First-principles data

r2SCAN shifted to the HSE06 gap gives monoclinic RbAlTi3O8 (Cm, No. 8) a direct absorption edge (α = 1 μm⁻¹) of 4.33 eV, a theoretical absorption onset relative to the band gap of 0.08 eV, a direct absorption edge (α = 10 μm⁻¹) of 4.65 eV, an α_direct at λ = 589 nm of 0.00 per μm and a limiting efficiency of a 0.5-micrometre-thick solar cell based on the direct absorption spectrum of 0.0 %.

r2SCAN+U shifted to the HSE06 gap gives Mg30ZnMnO32 (P4/mmm) a direct absorption edge (α = 1 μm⁻¹) of 6.24 eV, a theoretical absorption onset relative to the band gap of 1.89 eV, a direct absorption edge (α = 10 μm⁻¹) of 6.74 eV, an α_direct at λ = 589 nm of 0.00 per μm and a limiting efficiency of a 0.5-micrometre-thick solar cell based on the direct absorption spectrum of 0.0 %.

r2SCAN+U+rVV10 shifted to the HSE06 gap gives monoclinic RbMgVCl6 (C2, No. 5) a direct absorption edge (α = 1 μm⁻¹) of 3.09 eV, a theoretical absorption onset relative to the band gap of 0.08 eV, a direct absorption edge (α = 10 μm⁻¹) of 4.61 eV, an α_direct at λ = 589 nm of 0.00 per μm and a limiting efficiency of a 0.5-micrometre-thick solar cell based on the direct absorption spectrum of 1.3 %.

r2SCAN shifted to the HSE06 gap + SOC predicts that monoclinic SrCa2PbBr8 (P2/m, No. 10) has a direct absorption edge (α = 1 μm⁻¹) of 3.90 eV, a theoretical absorption onset relative to the band gap of 0.07 eV, a direct absorption edge (α = 10 μm⁻¹) of 4.01 eV, an α_direct at λ = 589 nm of 0.00 per μm and a limiting efficiency of a 0.5-micrometre-thick solar cell based on the direct absorption spectrum of 0.1 %.

r2SCAN+U shifted to the HSE06 gap predicts that rhombohedral CsK2Mo3F12 (R-3m, No. 166) has a direct absorption edge (α = 1 μm⁻¹) of 4.40 eV, a theoretical absorption onset relative to the band gap of 0.93 eV, a direct absorption edge (α = 10 μm⁻¹) of 7.36 eV, an α_direct at λ = 589 nm of 0.00 per μm and a limiting efficiency of a 0.5-micrometre-thick solar cell based on the direct absorption spectrum of 0.1 %.

r2SCAN shifted to the HSE06 gap gives orthorhombic CaO2 (Immm, No. 71) a direct absorption edge (α = 1 μm⁻¹) of 4.73 eV, a theoretical absorption onset relative to the band gap of 0.60 eV, a direct absorption edge (α = 10 μm⁻¹) of 8.28 eV, an α_direct at λ = 589 nm of 0.00 per μm and a limiting efficiency of a 0.5-micrometre-thick solar cell based on the direct absorption spectrum of 0.0 %.

r2SCAN+U shifted to the HSE06 gap predicts that tetragonal CsTiF4 (P4/nmm, No. 129) has a direct absorption edge (α = 1 μm⁻¹) of 5.36 eV, a theoretical absorption onset relative to the band gap of 1.83 eV, a direct absorption edge (α = 10 μm⁻¹) of 5.39 eV, an α_direct at λ = 589 nm of 0.00 per μm and a limiting efficiency of a 0.5-micrometre-thick solar cell based on the direct absorption spectrum of 0.0 %.

r2SCAN+rVV10 shifted to the HSE06 gap predicts that monoclinic C7H7NO4S (P2_1/c, No. 14) has a direct absorption edge (α = 1 μm⁻¹) of 3.87 eV, a theoretical absorption onset relative to the band gap of 0.00 eV, a direct absorption edge (α = 10 μm⁻¹) of 3.96 eV, an α_direct at λ = 589 nm of 0.00 per μm and a limiting efficiency of a 0.5-micrometre-thick solar cell based on the direct absorption spectrum of 0.1 %.